DFT (r2SCAN) predicts that LiLuC2O6 (space group R-3) (+2.4% uniaxial strain along [0001]) has an average strain perpendicular to the loading direction of -0.343 %.
hybrid DFT (HSE06) gives MgZnGe2As4 (space group I-4) (lattice parameters set to MgZnSi2As4 values) a calculated band gap of 1.36 eV.